alpha-copper(I) gallium oxide, (01-12) surface plane, O termination above CuGa | r²SCAN | energy of occupied surface states above the valence band maximum: 0.16 eV | direction-averaged surface stress (tensile positive): 1.6 N/m
LaNiSn2 (space group Cmcm), (001) surface plane, LaNiSn2 termination above LaNiSn2 | r²SCAN | electron work function: 4.0 eV
Mg3ZnO4 (space group Cmmm), Zn vacancy | r2SCAN with HSE06 band edges | emission linewidth at room temperature for electron capture by the -1 charge state: 0.72 eV
SrCr2As2 (space group I4/mmm), (101) surface plane, As termination above Cr | r²SCAN | surface formation energy: 1.0 J m⁻²